Simulation summary

1. BaHfAs2O8 in P-3: DFT-PBEsol G$_H$ 28.27 GPa, E$_{VRH}$ 66.09 GPa, elastic tensor component C$_{11}$ 63.75 GPa, elastic tensor component C$_{12}$ 0.08 GPa
2. hexagonal TiB$_2$, titanium-site chromium (Cr$_{\mathrm{Ti}}$), dopant: Cr, 25%: DFT-r2SCAN a 3.012 Å, c-axis length 3.187 Å, mean dopant-site bond length (CN = 12) 2.357 Å, change in cell volume per atom -1.976 %
3. Ca3 Cu4 Ga4 in No. 217, copper-site zinc (Zn$_{\mathrm{Cu}}$), on 1 of 16 sublattice sites: DFT-HSE06 energy of substitution 0.03 eV
4. (001) As1 In1 surface in No. 136, 4.3 Å thick layer: DFT-HSE06 average nearest-neighbour interatomic distance 2.542 Å, slab thickness between the outermost nuclei 2.713 Å, minimum nearest-neighbour distance 2.542 Å
5. Ga2 Ge1 Sn1 Y3 in No. 8: DFT-HSE06 calculated energy band gap 0.00 eV
6. AlB2-type YB$_2$: DFT-PBEsol density of electronic states g(E) within roughly 0.2 eV on either side of the Fermi level 0.330 states/eV per atom, average v$_F$ 6.003 10⁵ m/s
7. N2 Sr1 Ti1, film, in (100) orientation,, ~10 Å thick: DFT-HSE06 calculated minimum direct energy gap 2.434 eV
8. ScInZnSe3 in P21/m: DFT-r2SCAN a 7.997 Å, b-axis length 3.933 Å, c-axis length 10.62 Å